Formula	Space group	Case	Method	Ionization potential [eV]	measured
chalcopyrite ZnSiP2	I-42d, no. 122	(110) slab, 9.5 Å film	LDA	5.8	-
hexagonal ZrSiC2	P63mc, no. 186	(10-10) slab, 8.5 Å film	PBE0@PBE	3.7	-
tetragonal SnO	-	isolated sheet, 1 layer	rev-vdW-DF2	5.6	SnO (P4/nmm): ionisation energy 4.65 eV (film, p-type, measured in air, photoelectron spectroscopy in air)
delta-GaSe	-	isolated sheet, 1 layer	r2SCAN+D3(BJ)	6.1	GaSe (phase not stated): ionisation energy 5.4 eV
orthorhombic Hg2ZnSeTe2	Imm2, no. 44	(100) slab, 6.6 Å film	LDA	5.3	-
CdZnTe2	Cm	(010) surface, 11.1 Å film	r2SCAN	5.5	-
Au2O3	Fdd2	(010) surface, 6.4 Å film	PBE	6.3	-
R8 Ge	-	(11-20) slab, 12.5 Å film, hydrogen-capped	r2SCAN	4.5	-
rhombohedral PbSiC2	R3m, no. 160	(11-20) slab, 6.8 Å film	PBEsol	3.8	-
trigonal ZnSiN2	P3m1, no. 156	(11-20) slab, 7.7 Å film	PBE0@PBE	6.6	-
WS2	-	isolated sheet	PBE	5.7	-
rhombohedral ZnGePAs	R3m, no. 160	(11-20) slab, 7.8 Å film	PBEsol	5.1	-